Calculated properties

vdW-DF-cx predicts that K2Pt3Se4 (Fmmm, orthorhombic) has a hole effective mass (harmonic mean over directions) of 0.471 m_0.

DFT (PBEsol) gives BaLaNiO4 (I4mm) a density of states N(E) averaged over approximately E_F ± 0.2 eV of 0.168 states/eV per atom, an isotropic shear modulus μ (Hill approximation) of 63.69 GPa, a Young's modulus (Voigt–Reuss–Hill average) of 166.8 GPa, an elastic modulus C11 of 234.7 GPa, an elastic modulus C12 of 97.51 GPa and an elastic modulus C13 of 100.2 GPa.